Simulation summary

According to PBEsol, a neutral Li interstitial in BaTiO3 (Pm) (30-atom cell, from the pure elements) has a formation energy E_f of 0.62 eV.